Within PET-MAD-S 1.6 (machine-learned potential), Au3TaSe2Te2 [Cmm2] is found to have a min. optical phonon freq. at Γ (imag. as negative) of 28.19 cm-1, a direction-averaged lattice contribution to the thermal conductivity at 300 K of 1.042 W/(m·K) and a mean phonon thermal conductivity κph at 300 K, excluding phonon-isotope scattering of 1.045 W/(m·K). Within HSEsol, tetragonal Ti₃Zn₂Al [P4/mmm] is found to have a min. optical phonon freq. at Γ (imag. as negative) of 116.5 cm-1. Within DFT-r2SCAN, orthorhombic WSnO₄ (+1.5% (100) biaxial strain) is found to have a min. optical phonon freq. at Γ (imag. as negative) of -37.33 cm-1. Within DFT-PBEsol, tetragonal PbSnS₂ [P4/mmm] is found to have a min. optical phonon freq. at Γ (imag. as negative) of -89.21 cm-1.